| formula | symmetry | case | functional | remark | result |
|---|---|---|---|---|---|
| YScGaN3 | P3m1 | lead replacing scandium, 1 in 4 | MACE-MPA-0 (machine-learned potential) | - | substitutional energy 6.5 eV |
| MoSeTe | R3m | sheet, 4 layers | PBE+D3(BJ) | - | cleaving energy 0.7 J/m² |
| YScO3 | P3m1 | (11-20) surface, 7.1 Å film | MS2 | doubtful: it includes the strain energy of another functional's geometry | E_surf 1.4 J/m² |
| TiMoN | P31m | neutral missing nitrogen atom (site 2 of 2), 27-atom cell, from the pure elements | DFT-PBE | - | defect formation energy 3.4 eV |